Computed values

Compound	Symmetry	Functional	Atomic volume [Å3/atom]
Ta3Al	Pm-3n	r²SCAN+rVV10	17.2
CuCd2GaTe4	I-42m	r²SCAN+rVV10	30.6
Nb48NiSi15	P1, #1	DFT (r2SCAN)	17.0
PtInSn	F-43m, #216	DFT (r2SCAN)	22.2